DFT results

| Formula | Method | Remark | Result |
|---|---|---|---|
| LaW/a-HfO<sub>2</sub> | r²SCAN | a learned potential made the glass | metal work function after separation from the dielectric 2.69 eV; work of separation with slabs frozen at the interface geometry 2.78 J/m^2 |
| Nb3Al on amorphous ZrO2 | r²SCAN | a learned potential made the glass | metal work function after separation from the dielectric 3.92 eV; work of separation with slabs frozen at the interface geometry 2.71 J/m^2 |
| Bi<sub>3</sub>Y/a-HfO<sub>2</sub> | r²SCAN | a learned potential made the glass | metal work function after separation from the dielectric 3.42 eV; work of separation with slabs frozen at the interface geometry 1.46 J/m^2 |
| Al3Ca on amorphous ZrO2 | r²SCAN | a learned potential made the glass | metal work function after separation from the dielectric 2.89 eV; work of separation with slabs frozen at the interface geometry 1.94 J/m^2 |
| Mg<sub>3</sub>Ru/a-ZrO<sub>2</sub> | r²SCAN | a learned potential made the glass | metal work function after separation from the dielectric 3.39 eV |
| Hf<sub>3</sub>Sc/a-HfSiO<sub>4</sub> | r²SCAN | a learned potential made the glass | metal work function after separation from the dielectric 3.19 eV; work of separation with slabs frozen at the interface geometry 2.80 J/m^2 |
| TaN/a-Al<sub>2</sub>O<sub>3</sub> | r²SCAN | a learned potential made the glass | metal work function after separation from the dielectric 3.85 eV; work of separation with slabs frozen at the interface geometry 2.03 J/m^2 |
| Cr<sub>3</sub>Zr/a-HfO<sub>2</sub> | r²SCAN | a learned potential made the glass | metal work function after separation from the dielectric 3.49 eV; work of separation with slabs frozen at the interface geometry 3.31 J/m^2 |
| NbZr on amorphous HfSiO4 | r²SCAN | a learned potential made the glass | metal work function after separation from the dielectric 3.30 eV; work of separation with slabs frozen at the interface geometry 2.50 J/m^2 |
| La/a-ZrO<sub>2</sub> | r²SCAN | a learned potential made the glass | metal work function after separation from the dielectric 2.82 eV |
| Rh<sub>3</sub>Al/a-HfO<sub>2</sub> | r²SCAN | a learned potential made the glass | metal work function after separation from the dielectric 4.52 eV; work of separation with slabs frozen at the interface geometry 2.17 J/m^2 |
| Ta<sub>3</sub>Sc/a-HfO<sub>2</sub> | r²SCAN | a learned potential made the glass | metal work function after separation from the dielectric 3.21 eV; work of separation with slabs frozen at the interface geometry 3.69 J/m^2 |
| Zn3Ta on amorphous Al2O3 | r²SCAN | a learned potential made the glass | metal work function after separation from the dielectric 4.09 eV; work of separation with slabs frozen at the interface geometry 0.935 J/m^2 |
| Sr<sub>3</sub>Co/a-HfSiO<sub>4</sub> | r²SCAN | a learned potential made the glass | metal work function after separation from the dielectric 2.54 eV |
| Ca<sub>3</sub>Mn/a-HfSiO<sub>4</sub> | r²SCAN | a learned potential made the glass | metal work function after separation from the dielectric 2.73 eV |
| Nb<sub>3</sub>Mo/a-Al<sub>2</sub>O<sub>3</sub> | r²SCAN | a learned potential made the glass | metal work function after separation from the dielectric 3.83 eV; work of separation with slabs frozen at the interface geometry 2.78 J/m^2 |
| Lu<sub>3</sub>Au/a-HfO<sub>2</sub> | r²SCAN | a learned potential made the glass | metal work function after separation from the dielectric 3.17 eV; work of separation with slabs frozen at the interface geometry 3.84 J/m^2 |
| Pt<sub>3</sub>Mo/a-Al<sub>2</sub>O<sub>3</sub> | r²SCAN | a learned potential made the glass | metal work function after separation from the dielectric 4.88 eV; work of separation with slabs frozen at the interface geometry 1.57 J/m^2 |
| Tc<sub>3</sub>Ni/a-Al<sub>2</sub>O<sub>3</sub> | r²SCAN | a learned potential made the glass | metal work function after separation from the dielectric 4.29 eV; work of separation with slabs frozen at the interface geometry 2.16 J/m^2 |
| Ag3Hf on amorphous ZrO2 | r²SCAN | a learned potential made the glass | metal work function after separation from the dielectric 3.87 eV; work of separation with slabs frozen at the interface geometry 1.67 J/m^2 |
| ZrSi on amorphous HfO2 | r²SCAN | a learned potential made the glass | metal work function after separation from the dielectric 3.42 eV; work of separation with slabs frozen at the interface geometry 2.13 J/m^2 |
| Pb/a-HfSiO<sub>4</sub> | r²SCAN | a learned potential made the glass | metal work function after separation from the dielectric 3.86 eV; work of separation with slabs frozen at the interface geometry 0.161 J/m^2 |
| Co<sub>3</sub>Al/a-ZrO<sub>2</sub> | r²SCAN | a learned potential made the glass | metal work function after separation from the dielectric 4.23 eV; work of separation with slabs frozen at the interface geometry 2.08 J/m^2 |
| Pt<sub>3</sub>V/a-HfO<sub>2</sub> | r²SCAN | a learned potential made the glass | metal work function after separation from the dielectric 4.75 eV; work of separation with slabs frozen at the interface geometry 2.09 J/m^2 |
| Mn3Co on amorphous Al2O3 | r²SCAN | a learned potential made the glass | metal work function after separation from the dielectric 4.36 eV; work of separation with slabs frozen at the interface geometry 2.07 J/m^2 |
| Ir3Sr on amorphous HfSiO4 | r²SCAN | a learned potential made the glass | metal work function after separation from the dielectric 2.39 eV; work of separation with slabs frozen at the interface geometry 1.76 J/m^2 |
| CuTa on amorphous HfO2 | r²SCAN | a learned potential made the glass | metal work function after separation from the dielectric 4.05 eV; work of separation with slabs frozen at the interface geometry 2.11 J/m^2 |
| AlTc/a-Al<sub>2</sub>O<sub>3</sub> | r²SCAN | a learned potential made the glass | metal work function after separation from the dielectric 4.20 eV; work of separation with slabs frozen at the interface geometry 1.81 J/m^2 |
| Be<sub>3</sub>Au/a-HfO<sub>2</sub> | r²SCAN | a learned potential made the glass | metal work function after separation from the dielectric 4.10 eV; work of separation with slabs frozen at the interface geometry 3.01 J/m^2 |
| GaPt/a-Al<sub>2</sub>O<sub>3</sub> | r²SCAN | a learned potential made the glass | metal work function after separation from the dielectric 4.49 eV; work of separation with slabs frozen at the interface geometry 1.11 J/m^2 |
| Cu/a-HfO<sub>2</sub> | r²SCAN | a learned potential made the glass | metal work function after separation from the dielectric 4.28 eV; work of separation with slabs frozen at the interface geometry 1.30 J/m^2 |
| CoSn/a-ZrO<sub>2</sub> | r²SCAN | a learned potential made the glass | metal work function after separation from the dielectric 4.32 eV; work of separation with slabs frozen at the interface geometry 0.384 J/m^2 |